DFT results

Crystal & Space group & System & Theory & Remark & Result \\
\hline
amorphous In-Ga-Zn oxide (In:Ga:Zn = 2:2:1) & - & 14 Zn atoms, defect-free, quenched sample 3 & r2SCAN & such values missed their lab check; a learned potential made the glass & mean absolute ⁶⁷Zn quadrupolar coupling constant C_Q over all sites 24.6 MHz; mean absolute ⁶⁷Zn quadrupolar coupling constant C_Q over the 8 sites coordinated by 4 O atoms 22.1 MHz; mean absolute ⁶⁷Zn quadrupolar coupling constant C_Q over the 3 sites coordinated by 5 O atoms 18.7 MHz \\
monoclinic ZrO2 & P21/c & Cl on O's site next to interstitial H, charge 0, at a 3-fold site of O, C1 symmetry, local vibrational mode: the highest of 3 & r2SCAN & - & kinetic energy distribution (KED) fraction for the H atom in the defect 0.98 \\
dimerized Si(100)-(2×1) slab bearing one OH per dimer along one side of the row and one H per dimer along the other & - & reaction O-[C3H9Si]* + MoO2Cl2 → O-MoOCl2(O[C3H9Si])* at a full inhibitor layer of (dimethylamino)trimethylsilane (bound by SiMe3(NMe2) + H* → SiC3H9* + C2H7N; 3.4 per nm²), less one molecule per cell,, surface cell area 1.18 nm², p = 10 Pa & transition-state theory on HSE06-D3(BJ)//r2SCAN+rVV10 & not checked against measurements; the product can fall back, so it assumes a further step that takes 1 s; with estimated vibrations & log10 of the net turnover frequency in s⁻¹ at 250 °C, neglecting competing reactions -9.2; log10 of the net turnover frequency in s⁻¹ at 400 °C, neglecting competing reactions -9.4; log10 of the net turnover frequency in s⁻¹ at 550 °C, neglecting competing reactions -10.2 \\
a-Ta$_{3}$N$_{5}$ & - & reaction Ta-N + H2O → Ta-OH + H-N of one molecule with one Ta-N bond, for one representative 1.91 Å Ta–N bond, attacked Ta coordinated by 4 N, leaving N by 3 Ta, at 109° and 133° to the breaking bond & r2SCAN on r2SCAN+rVV10 geometries & the same calculation in r2SCAN+rVV10 missed its lab check on reaction energies; a learned potential made the glass; other bonds change too; the search is unsure in glasses with a metal; the molecule splits at another bond first; the attacked bond doesn't fully break & reaction energy relative to the gas-phase molecule and the pristine glass (negative = exothermic) -1.09 eV \\
cubic BAs & F-43m & Sn substituting for As, q = -1, defect density 1×10²⁰ cm⁻³, RTA at 300 K, without phonon-carrier scattering & PBEsol (partly with r2SCAN force constants) + T-matrix and Boltzmann transport & the same calculation in r2SCAN missed its lab check on dopants that give free carriers & upper cutoff frequency for 50% of the cumulative phonon thermal conductivity 3.5 THz; phonon mean free path at 50% cumulative thermal conductivity 230 nm \\
polar o-phase HfO$_{2}$ (Pca2_1) doped with Y on 6.25% of cation sites, with 1.56% of the O sites vacant for charge compensation and a further 1.56% vacant uncompensated & - & σ = 0, single SQS configuration, Hf$_{30}$Y$_{2}$O$_{62}$ & HSE06 & not checked against measurements & average low-frequency dielectric constant at constant strain 21.0; mean high-frequency relative permittivity 4.50; ε$_{a}$ at fixed strain (static, long axis) 18.4; constant-strain static dielectric constant, b-axis component 22.3; ε$_{33}$^S (static, polar axis c) 22.3 \\
amorphous InGaZnO$_{4}$ & - & O atom (bonded to 2 In, 1 Ga and 1 Zn; to 1 In, 1 Ga and 2 Zn without the defect; 2.81 Å from the defect) at interstitial H (charge -1; as H on metal; nearest metals Zn at 1.6 Å, Zn at 1.7 Å, In at 3.2 Å, In at 3.2 Å and Ga at 3.3 Å) & LAK on r2SCAN geometries & such values missed their lab check; a learned potential made the glass; usually not the lowest form at this charge & C_Q (e²qQ/h) of ¹⁷O 0.76 MHz \\
bare tetragonal W2N(001), of the β-Mo2N type & - & reaction aniline → C6H6N* + H* (by C-H scission, on the surface's metal atoms), 1.46 nm² periodic slab model & r2SCAN+rVV10 & this method missed its lab check on barriers; the slab has a lower form & E$_{a}$ from the adsorbed state 0.58 eV; E$_{TS}$ − E(separated reactants) -2.95 eV \\
elementary step CH$_{3}$CN* + * → CH$_{2}$CN* + H* on Cu(111) & - & - & optB88-vdW//rev-vdW-DF2 & the same calculation in rev-vdW-DF2 missed its lab check & transition-state energy relative to the adsorbed reactant 1.34 eV; transition-state energy referenced to the vapour-phase reactant 0.84 eV \\
Mo(111) with adsorbed Mo(OH) & - & - & rev-vdW-DF2 & - & shortest Mo-Mo bond length at the adsorbate/surface interface 2.46 angstrom; shortest interfacial O–Mo bond, adsorbate O to surface Mo 2.13 angstrom; Mo–O bond distance in the adsorbate 2.10 angstrom; O–H bond distance in the adsorbate 0.97 angstrom \\
the aqueous cleavage of the Si-N bond of Si(OH)2-NH in the ring Si(OH)2NH(SiH2NH)3 (a cluster model of silicon nitride) by HF2⁻ & - & 3 further explicit waters, etchant at 1 mol/L, associative path & ωB97M-V/SMD//B3LYP-D4 & this method missed its lab check & free energy of the pre-reaction complex with respect to the isolated reactants at 25 °C 17.2 kJ mol⁻¹; ΔG‡(TS1) vs. separated reactants (Si–F formation, 25 °C) 38.9 kJ mol⁻¹; relative free energy ΔG of the adduct IM1 at 25 °C (separated reactants taken as zero) 26.8 kJ mol⁻¹; ΔG(TS2, 2 H transfers) vs. separated reactants at 25 °C 54.3 kJ mol⁻¹; Gibbs free energy of the second intermediate (adduct) relative to the separated reactants at 25 °C 11.6 kJ mol⁻¹; relative free energy ΔG of the adduct INT3 at 25 °C with the separated reactants as reference 18.8 kJ mol⁻¹ \\
the aqueous equilibrium [SbCl4(H2O)]⁻ + Cl⁻ ⇌ [SbCl5]²⁻ + H2O & - & - & r2SCAN-D4/SMD//B3LYP-D4 with no outer waters & the same calculation in ωB97M-V/SMD missed its lab check; the method's mean absolute error on like measurements is 8.8 log units & log K for binding at 25 °C 4.0 \\
amorphous SiO2 with 4.1 OH per nm² & - & reaction O-[C8H11O2Si]* + Hf(NMe2)4 → O-Hf(NMe2)3* + [C8H11O2Si]NMe2 (Hf(NMe2)4 = tetrakis(dimethylamido)hafnium) at a full inhibitor layer of trimethoxy(phenyl)silane (bound by SiPh(OMe)3 + H* → SiC8H11O2* + CH4O; 2.1 per nm²), less one molecule per cell,, 1.45 nm² cell, gas at 10 Pa & transition-state theory on rev-vdW-DF2//r2SCAN+rVV10 & not checked against measurements; from a constrained structure, not a true saddle; one patch of a glass that a learned potential made; the reference layer relaxed to a lower form; the slab has a lower form; with estimated vibrations & log10 of the first-order rate constant for reaction of the adsorbed species, in s⁻¹, at 250 °C -0.3 \\
aqueous cleavage of the Hf-N bond of Hf(NH2)3-NHHf(NH2)3 (a cluster model of a nitrogen-rich nitride of Hf) by HF & - & 3 additional explicit water molecules, 1 M etchant, pathway in which the metal first binds the incoming group & LC-ωPBE-D3(BJ)/SMD//B3LYP-D4 & this method missed its lab check; the change with temperature is unreliable; the metal has fewer neighbors than in many solids, so may react far more easily than its film; the metal may hold too few waters; ωB97M-V's barriers on metals are below measured ones; forms with a further bridge, which can be much lower, were left out & log10 of the reaction rate per bond in 1/s from the Eyring equation at 80 °C with 1 M etchant 4.9 \\
W (110), bare & - & reaction BuPO3H2 → C4H10O3P* + H* (by C-H scission; BuPO3H2 = butylphosphonic acid), surface cell area 1.13 nm², p = 10 Pa & transition-state theory on rev-vdW-DF2//r2SCAN+rVV10 & this method missed its lab check on sticking probabilities; assumes that the H is carried off; with estimated vibrations & log10 of the net turnover frequency in s⁻¹ at 150 °C, neglecting competing reactions 4.3; log10 of the net turnover frequency in s⁻¹ at 250 °C, neglecting competing reactions 4.3; log10 of the net turnover frequency in s⁻¹ at 350 °C, neglecting competing reactions 4.2; log10 of the net turnover frequency in s⁻¹ at 450 °C, neglecting competing reactions 4.1 \\
interfacial Co in the Ru(0001)/Ti(0001) coincidence cell & - & substituting on the most compressed Ru site, one solute atom per 1.01 nm², matched at 16:13 surface cells, rotated by 13.9°, Ti strained by 2.2% and 2.2% & r2SCAN & not checked against measurements; an idealized interface, with no sites tried inside the Ti & segregation energy from substitutional solution in bulk ruthenium (negative when the solute is bound) -0.18 eV \\